First-principles data

When U9B2N9 in Cmmm is calculated with r²SCAN, the heat of formation is -1.41 eV per atom.
When tetragonal V5Ge2Si in I4/mcm, No. 140 is calculated with r²SCAN, the heat of formation is -0.41 eV per atom.
We ran r2SCAN+rVV10 on tetragonal Fr2InBr5 in P4/mmm, No. 123 and found that its heat of formation is -1.54 eV per atom.
We ran GGA-PBE on rhombohedral K4Fe3F12 in R-3m, No. 166 and found that its heat of formation is -2.47 eV per atom.
We ran r2SCAN+rVV10 on NaAlF4 in Cmcm and found that its heat of formation is -3.57 eV per atom.
When hexagonal RbLiPt in P6_3/mmc, No. 194 is calculated with r²SCAN, the heat of formation is -0.11 eV per atom.
When Li6PdBr8 in I4/mmm (no spin) is calculated with r2SCAN+rVV10, the heat of formation is -1.44 eV per atom.
We ran r²SCAN on tetragonal Sc4PtBi2 in I4/mcm, No. 140 and found that its heat of formation is -0.91 eV per atom.
When quadruple perovskite BiMn7O12 in Cm, No. 8 is calculated with r2SCAN+U, the heat of formation is -1.92 eV per atom.
We ran r²SCAN on orthorhombic iron dinitride in Pnnm, No. 58 and found that its heat of formation is 0.16 eV per atom.
When A-site-ordered BaNdMn2O6 is calculated with GGA-PBE, the heat of formation is -2.40 eV per atom.
We ran HSE on rhombohedral Zn3Hf4O9F4 in R3, No. 146 and found that its heat of formation is -3.02 eV per atom.
We ran r²SCAN on tetragonal Ti4GaAs in I422, No. 97 and found that its heat of formation is -0.64 eV per atom.
We ran r2SCAN+rVV10 on rhombohedral Tl2Sb2S in R-3m, No. 166 and found that its heat of formation is -0.22 eV per atom.
When monoclinic Fe4BeSi5 in C2/m, No. 12 is calculated with r²SCAN, the heat of formation is -0.10 eV per atom.
We ran r2SCAN+rVV10 on trigonal manganese(II) sulfide in P-3m1, No. 164 and found that its heat of formation is -1.05 eV per atom. In the lab, MnS (alabandite, Fm-3m) shows a formation enthalpy of -49 kcal/mol, or -1.06 eV/atom (298 K).